Calculated properties

Calculations on an orthorhombic HfTiSi4(110) slab (F222, orthorhombic) (t_film = 4.2 Å) with GGA-PBE yield a D(E) averaged from about 0.2 eV below to about 0.2 eV above E_F of 0.466 states/eV per atom.
Calculations on an orthorhombic WMoC(010) slab (P2_12_12, orthorhombic) (t_film = 5.2 Å) with vdW-DF-cx yield a D(E) averaged from about 0.2 eV below to about 0.2 eV above E_F of 0.650 states/eV per atom.
Calculations on a D019 MgCd3(0001) slab (t_film = 7.5 Å) with GGA-PBEsol yield a D(E) averaged from about 0.2 eV below to about 0.2 eV above E_F of 0.472 states/eV per atom.
With GGA-PBE, we obtain for a hexagonal TaV2Nb3N6(10-10) slab (P-62m, hexagonal) (t_film = 8.7 Å) a D(E) averaged from about 0.2 eV below to about 0.2 eV above E_F of 0.665 states/eV per atom.